DFT results

[r2SCAN ΔSCF on r2SCAN+rVV10 geometries] bare cubic TaN(100), distorted, surface Ta atom (bonded to 5 N, and to Sn of the adsorbate; 0.6 Å below the adsorbate-free surface's top heavy atom) beside reacted SnCl4 (split into Cl2Sn (on Ta) and 2 × Cl (on Ta)), coverage 0.65 per nm² (remark: its lab check passed, but had no case like this; the thin slab distorts; the surface is metastable, as it has a lower form; the slab is probably too thin, so it may be 0.4 eV off; other products may be lower): core-level Ta 4f7/2 binding-energy shift (relative to the substrate's own line) = -0.55 eV, initial-state part of the Ta 4f7/2 shift (relative to the substrate's own line) = -0.68 eV, final-state (screening) part of the Ta 4f7/2 shift (relative to the substrate's own line) = 0.13 eV
[HSE06 ΔSCF on r2SCAN+rVV10 geometries] a-HfO2 functionalized with OH at 6.7 groups/nm², Ta atom (in C12H29N3Ta; bonded to 3 N, and to 2 O of the surface) of the adsorbed product of the step O-H* + Ta(NtBu)(NEt2)3 → O-Ta(NtBu)(NEt2)2* + HNEt2, surface concentration Γ = 0.84 nm⁻² (remark: not checked against measurements; one small patch, and a learned potential made the glass; the product may have lower forms; less sure for a transition metal in a compound): core-level Ta 4f7/2 binding-energy shift (relative to Ta bonded to 4 N in gaseous Ta(NtBu)(NEt2)3) = -0.25 eV